DFT results

* cadmium(II) oxide (CdO) (No. 216): DFT (PBEsol) longitudinal speed of sound in a polycrystal 4.387 km/s, transverse speed of sound in a polycrystal 1.548 km/s, elastic Debye temperature 206.7 K [measured: CdO (NaCl structure, Fm-3m): Debye temperature 255 K (diffraction, neutral-atom scattering factors, X-ray Debye-Waller factors)]
* HfZrB4 (Pmmm): r2SCAN meta-GGA elastic Debye temperature 811.2 K
* half-Heusler TiIrAs (No. 216), at a pressure of 2 GPa: mBJ theoretical band gap 1.3 eV
* La2HfO5 (No. 63): r2SCAN meta-GGA volume 18 Å³/atom